Calculated properties

formula & case & method & reaction entropy at 298 K and 1 bar [J/(mol K)] & zero-point contribution to the reaction enthalpy [kJ/mol] \\
\hline
the gas-phase oxidative addition Ir(acac)(cod) + CH3CH2I → Ir(C2H5)(acac)(cod)I & acac: acetylacetonate, cod: 1,5-cyclooctadiene & ωB97X-D3(BJ) & -200.8 & 10.3 \\